compound & space group & case & theory & energy release (−ΔE) on reactive uptake of H$_{2}$O [eV per molecule] & H$_{2}$O mass uptake (step 1) [%] \\
\hline
double perovskite NaBa$_{2}$IO$_{6}$ & - & species: H2O & r2SCAN meta-GGA & 0.65 & 0.0 \\
monoclinic Cs$_{2}$CoO$_{3}$ & No. 12 & species: H2O & r2SCAN+U & 1.09 & 10.6 \\